* monoclinic Ba₂Sn₃O₈ (C2/m): r²SCAN+U elongation of the equilibrium shape 1.164, flatness of the equilibrium shape 1.33, share of the equilibrium shape on its main form of face 33 %, mean surface energy of the equilibrium shape 0.79 J/m², formation energy of a 5 nm particle -2.265 eV per atom, sphericity of the equilibrium shape 0.91
* D8m pentatungsten trisilicide: DFT (r2SCAN) elongation of the equilibrium shape 1, flatness of the equilibrium shape 1.072, share of the equilibrium shape on its main form of face 33 %, mean surface energy of the equilibrium shape 2.40 J/m², formation energy of a 5 nm particle 0.109 eV per atom, sphericity of the equilibrium shape 0.96
* GeSi7O16 (P3121): DFT (r2SCAN) (remark: with most of the surface rearranged) elongation of the equilibrium shape 1, flatness of the equilibrium shape 1.11, share of the equilibrium shape on its main form of face 99 %, mean surface energy of the equilibrium shape 1.315 J/m², formation energy of a 5 nm particle -2.703 eV per atom, sphericity of the equilibrium shape 0.81
* tetragonal Nb₄NiBi₂ (I4/mcm): DFT (r2SCAN) elongation of the equilibrium shape 1.93, flatness of the equilibrium shape 1, share of the equilibrium shape on its main form of face 70.5 %, mean surface energy of the equilibrium shape 1.03 J/m², formation energy of a 5 nm particle 0.100 eV per atom, sphericity of the equilibrium shape 0.84